Compound	Symmetry	Method	B0 [GPa]
tetragonal BiYZr	I4/mmm, No. 139	r2SCAN+rVV10	80